Computed values

Crystal	System	Functional	Remark	e²qQ/h of ²⁷Al [MHz]	net spin within the atom's Voronoi cell [electrons]
sapphire (aluminum(III) oxide)	Mg_Al-Zn_Al pair, charge 0, spin 1, about C1 symmetry, nucleus: Al with 6 O at 1.83 to 2.01 Å, 1.84 Å from the atom with the most spin	DD-PBE0 on HSE06 geometries	-	2.66	-0.008
2H-aluminium nitride	Sc_Al-H_i pair, charge 0, spin 1/2, about Cs symmetry, nucleus: Al with 4 N at 1.88 to 1.90 Å, 3.95 Å from the atom with the most spin, mean of 2 alike	DD-PBE0 on HSE06 geometries	this charge is never the stable one	1.66	0.011